First-principles data

Calculations on Si replacing La next to the H interstitial (Si_{La}–H_{i}) in hexagonal La2O3 (space group P-3m1) (most stable geometry for each charge state) with r2SCAN (remark: not checked against measurements) yield a minimum principal component of the elastic dipole tensor, charge state -2, Fermi level at the valence band maximum (positive for expansion) of 1.6 eV, a P2 (principal elastic dipole components ordered P1 ≤ P2 ≤ P3, positive = expansive), q = -2, EF = E_VBM of 6.0 eV and a highest principal component of the elastic dipole tensor, P_max (charge state -2, Fermi level at the valence band maximum, positive for expansion of the host) of 11.1 eV. Calculations on the Ni interstitial (Ni_{i}) in wurtzite GaN (most stable configuration on the diffusion path) with HSE06 (remark: not checked against measurements) yield a P_min (q = 0), lowest principal value of the elastic dipole tensor Pij (P > 0 for expansion) of 14.0 eV, an intermediate eigenvalue of the elastic dipole tensor in charge state 0 (positive for lattice expansion) of 14.9 eV and a largest eigenvalue of the defect force-dipole tensor at charge 0 (positive when the defect expands the lattice) of 18.9 eV. With HSE06, we obtain for Ti replacing Al (Ti_{Al}) in wurtzite AlN (space group P63mc) (most stable geometry for each charge state) (remark: not checked against measurements) a P_min (q = 0), lowest principal value of the elastic dipole tensor Pij (P > 0 for expansion) of 3.4 eV, an intermediate eigenvalue of the elastic dipole tensor in charge state 0 (positive for lattice expansion) of 7.2 eV and a largest eigenvalue of the defect force-dipole tensor at charge 0 (positive when the defect expands the lattice) of 9.1 eV. With r2SCAN, we obtain for C replacing O next to N replacing O (C_{O}–N_{O}) in monoclinic ZrO2 (space group P21/c) (most stable geometry for each charge state) (remark: the supercell may bias an open shell's anisotropy; not checked against measurements) a minimum principal component of the elastic dipole tensor, charge state +2, Fermi level at the valence band maximum (positive for expansion) of 0.2 eV, a P2 (principal elastic dipole components ordered P1 ≤ P2 ≤ P3, positive = expansive), q = +2, EF = E_VBM of 1.7 eV and a highest principal component of the elastic dipole tensor, P_max (charge state +2, Fermi level at the valence band maximum, positive for expansion of the host) of 6.9 eV. With r2SCAN, we obtain for a C-on-Si antisite next to the H interstitial (C_{Si}–H_{i}) in 4H-SiC (space group P63mc) (most stable geometry for each charge state) (remark: not checked against measurements) a minimum principal component of the elastic dipole tensor, charge state +1, Fermi level at the valence band maximum (positive for expansion) of -15.3 eV, a P2 (principal elastic dipole components ordered P1 ≤ P2 ≤ P3, positive = expansive), q = +1, EF = E_VBM of -9.1 eV and a highest principal component of the elastic dipole tensor, P_max (charge state +1, Fermi level at the valence band maximum, positive for expansion of the host) of 10.0 eV. Calculations on Al on Y's site in cubic Y2O3 (space group Ia-3) (in its lowest form at each charge) with DD-r²SCAN (remark: not checked against measurements) yield a P_min (q = 0), lowest principal value of the elastic dipole tensor Pij (P > 0 for expansion) of -14.6 eV, an intermediate eigenvalue of the elastic dipole tensor in charge state 0 (positive for lattice expansion) of -14.5 eV and a largest eigenvalue of the defect force-dipole tensor at charge 0 (positive when the defect expands the lattice) of -9.8 eV. With DD-r²SCAN, we obtain for W replacing In next to a Ga vacancy defect (W_{In}–Vac_{Ga}) in ZnGaInO4 (space group P2/m) (ordered cation distribution, stable (not metastable) configuration for each charge state) (remark: the supercell may bias an open shell's anisotropy; not checked against measurements) a minimum principal component of the elastic dipole tensor, charge state +2, Fermi level at the valence band maximum (positive for expansion) of -0.7 eV, a P2 (principal elastic dipole components ordered P1 ≤ P2 ≤ P3, positive = expansive), q = +2, EF = E_VBM of 2.9 eV and a highest principal component of the elastic dipole tensor, P_max (charge state +2, Fermi level at the valence band maximum, positive for expansion of the host) of 11.5 eV. With HSE06, we obtain for the Br interstitial (Br_{i}) in ZrHfO4 (space group Pc) (ordered alloy, lowest-energy configuration along the migration path) (remark: a rival form or path lies close; not checked against measurements) a minimum principal component of the elastic dipole tensor, charge state +1, Fermi level at the valence band maximum (positive for expansion) of 14.4 eV, a P2 (principal elastic dipole components ordered P1 ≤ P2 ≤ P3, positive = expansive), q = +1, EF = E_VBM of 29.5 eV and a highest principal component of the elastic dipole tensor, P_max (charge state +1, Fermi level at the valence band maximum, positive for expansion of the host) of 32.3 eV. Calculations on the Zr interstitial (Zr_{i}) in diamond-cubic Ge (most stable configuration on the diffusion path) with r2SCAN (remark: this method missed its lab check) yield a minimum principal component of the elastic dipole tensor, charge state +2, Fermi level at the valence band maximum (positive for expansion) of 10.6 eV, a P2 (principal elastic dipole components ordered P1 ≤ P2 ≤ P3, positive = expansive), q = +2, EF = E_VBM of 10.6 eV and a highest principal component of the elastic dipole tensor, P_max (charge state +2, Fermi level at the valence band maximum, positive for expansion of the host) of 13.6 eV. Calculations on C replacing Si next to the Cu interstitial (C_{Si}–Cu_{i}) in α-quartz SiO2 (space group P3221) (most stable geometry for each charge state) with HSE06 (remark: not checked against measurements) yield a minimum principal component of the elastic dipole tensor, charge state +1, Fermi level at the valence band maximum (positive for expansion) of -9.5 eV, a P2 (principal elastic dipole components ordered P1 ≤ P2 ≤ P3, positive = expansive), q = +1, EF = E_VBM of -6.7 eV and a highest principal component of the elastic dipole tensor, P_max (charge state +1, Fermi level at the valence band maximum, positive for expansion of the host) of -1.7 eV. With PBEsol, we obtain for the H interstitial (H_{i}) in zincblende BN (most stable configuration on the diffusion path) (remark: not checked against measurements) a minimum principal component of the elastic dipole tensor, charge state -1, Fermi level at the valence band maximum (positive for expansion) of 10.0 eV, a P2 (principal elastic dipole components ordered P1 ≤ P2 ≤ P3, positive = expansive), q = -1, EF = E_VBM of 10.0 eV and a highest principal component of the elastic dipole tensor, P_max (charge state -1, Fermi level at the valence band maximum, positive for expansion of the host) of 10.9 eV. Calculations on interstitial Pd in monoclinic HfO2 (space group P21/c) (in the lowest form on its migration path) with PBEsol (remark: not checked against measurements) yield a P_min (q = 0), lowest principal value of the elastic dipole tensor Pij (P > 0 for expansion) of 8.1 eV, an intermediate eigenvalue of the elastic dipole tensor in charge state 0 (positive for lattice expansion) of 11.9 eV and a largest eigenvalue of the defect force-dipole tensor at charge 0 (positive when the defect expands the lattice) of 16.6 eV. With HSE06, we obtain for the Pd interstitial (Pd_{i}) in beta-Ga2O3 (space group C2/m) (most stable configuration on the diffusion path) (remark: not checked against measurements) a P_min (q = 0), lowest principal value of the elastic dipole tensor Pij (P > 0 for expansion) of 13.5 eV, an intermediate eigenvalue of the elastic dipole tensor in charge state 0 (positive for lattice expansion) of 21.0 eV and a largest eigenvalue of the defect force-dipole tensor at charge 0 (positive when the defect expands the lattice) of 22.7 eV. Calculations on N on Si's site in alpha-MoSi2 (space group I4/mmm) with RPBE (remark: not checked against measurements) yield a lowest principal elastic dipole moment (positive sign: defect expands the lattice) of -8.7 eV, a P2, elastic dipole tensor eigenvalue with P1 ≤ P2 ≤ P3 (positive for expansion) of -8.7 eV and a P1 (elastic dipole principal values ordered P1 ≥ P2 ≥ P3, positive for dilatation of the crystal) of 12.2 eV. With HSE06, we obtain for the B interstitial (B_{i}) in zincblende SiGe (space group F-43m) (ordered phase of the alloy, minimum-energy defect configuration at each q) (remark: not checked against measurements) a minimum principal component of the elastic dipole tensor, charge state -1, Fermi level at the valence band maximum (positive for expansion) of -7.3 eV, a P2 (principal elastic dipole components ordered P1 ≤ P2 ≤ P3, positive = expansive), q = -1, EF = E_VBM of -5.8 eV and a highest principal component of the elastic dipole tensor, P_max (charge state -1, Fermi level at the valence band maximum, positive for expansion of the host) of 16.6 eV. Calculations on B replacing Si (B_{Si}) in CaF2-type CoSi2 with r2SCAN (remark: not checked against measurements) yield a lowest principal elastic dipole moment (positive sign: defect expands the lattice) of -10.3 eV, a P2, elastic dipole tensor eigenvalue with P1 ≤ P2 ≤ P3 (positive for expansion) of -4.9 eV and a P1 (elastic dipole principal values ordered P1 ≥ P2 ≥ P3, positive for dilatation of the crystal) of -4.9 eV. Calculations on the H interstitial next to the H interstitial (H_{i}–H_{i}) in sinoite (Si2N2O) (most stable geometry for each charge state) with HSE06 (remark: not checked against measurements) yield a P_min (q = 0), lowest principal value of the elastic dipole tensor Pij (P > 0 for expansion) of 3.4 eV, an intermediate eigenvalue of the elastic dipole tensor in charge state 0 (positive for lattice expansion) of 3.9 eV and a largest eigenvalue of the defect force-dipole tensor at charge 0 (positive when the defect expands the lattice) of 6.2 eV. Calculations on Cu replacing Al (Cu_{Al}) in alpha-Al2O3 (most stable geometry for each charge state) with r2SCAN (remark: not checked against measurements) yield a minimum principal component of the elastic dipole tensor, charge state -2, Fermi level at the valence band maximum (positive for expansion) of 1.8 eV, a P2 (principal elastic dipole components ordered P1 ≤ P2 ≤ P3, positive = expansive), q = -2, EF = E_VBM of 21.7 eV and a highest principal component of the elastic dipole tensor, P_max (charge state -2, Fermi level at the valence band maximum, positive for expansion of the host) of 21.7 eV. With RPBE, we obtain for substitutional Rh (Rh_{Co}) in α-Co (remark: this method missed its lab check) a lowest principal elastic dipole moment (positive sign: defect expands the lattice) of 5.0 eV, a P2, elastic dipole tensor eigenvalue with P1 ≤ P2 ≤ P3 (positive for expansion) of 5.7 eV and a P1 (elastic dipole principal values ordered P1 ≥ P2 ≥ P3, positive for dilatation of the crystal) of 5.7 eV. Calculations on substitutional As next to the N interstitial (As_{Si}–N_{i}) in diamond cubic Si (space group Fd-3m) (most stable geometry for each charge state) with DD-r²SCAN (remark: the pair may not be bound) yield a minimum principal component of the elastic dipole tensor, charge state +2, Fermi level at the valence band maximum (positive for expansion) of -7.5 eV, a P2 (principal elastic dipole components ordered P1 ≤ P2 ≤ P3, positive = expansive), q = +2, EF = E_VBM of 7.4 eV and a highest principal component of the elastic dipole tensor, P_max (charge state +2, Fermi level at the valence band maximum, positive for expansion of the host) of 15.4 eV. With HSE06, we obtain for Hg replacing In (Hg_{In}) in bixbyite In2O3 (most stable geometry for each charge state) (remark: the supercell may bias an open shell's anisotropy; not checked against measurements) a P_min (q = 0), lowest principal value of the elastic dipole tensor Pij (P > 0 for expansion) of 2.5 eV, an intermediate eigenvalue of the elastic dipole tensor in charge state 0 (positive for lattice expansion) of 5.4 eV and a largest eigenvalue of the defect force-dipole tensor at charge 0 (positive when the defect expands the lattice) of 6.5 eV. With PBEsol, we obtain for the He interstitial (He_{i}) in wurtzite ZnO (space group P63mc) (most stable configuration on the diffusion path) (remark: not checked against measurements) a P_min (q = 0), lowest principal value of the elastic dipole tensor Pij (P > 0 for expansion) of 1.9 eV, an intermediate eigenvalue of the elastic dipole tensor in charge state 0 (positive for lattice expansion) of 3.2 eV and a largest eigenvalue of the defect force-dipole tensor at charge 0 (positive when the defect expands the lattice) of 3.2 eV. With PBEsol, we obtain for Ga on Ta's site next to a vacancy of Ta in theta-TaN (space group P-6m2) (in the lowest form on its migration path) (remark: a rival form or path lies close; not checked against measurements) a lowest principal elastic dipole moment (positive sign: defect expands the lattice) of -21.0 eV, a P2, elastic dipole tensor eigenvalue with P1 ≤ P2 ≤ P3 (positive for expansion) of -5.1 eV and a P1 (elastic dipole principal values ordered P1 ≥ P2 ≥ P3, positive for dilatation of the crystal) of 0.4 eV.